Calculated properties

crystal & symmetry & case & theory & ionization energy [eV] \\
\hline
NaAuO$_{2}$ (sodium aurate) & Cmcm & (100) facet, 3.6 Å thick & r²SCAN & 5.02 \\
Li3Ba2NbN4 & C2/c & (001) surface, 9.6 Å film & optB88-vdW & 3.29 \\
Hg$_{4}$ZnSe$_{2}$Te$_{3}$(100) slab & Imm2 & 6.6 Å thick & HSE06 & 5.42 \\
ordered PdSe$_{0.5}$S$_{1.5}$ & Pc & atomically thin sheet, layer number N = 1 & HISS & 6.42 \\
NbAsO$_{5}$ (niobyl arsenate) & P4/n & (100) facet, 16.5 Å thick & HSE06 & 8.89 \\
ZrPd$_{2}$O$_{6}$(11-20) slab & P-31m & 5.1 Å thick & HSE06 & 7.85 \\
RhSbSe$_{4}$ & C2/m & atomically thin sheet, 4L & r²SCAN & 5.65 \\
In4AlAs3Sb2 & Cm & (010) surface, 4.4 Å film & r²SCAN & 5.32 \\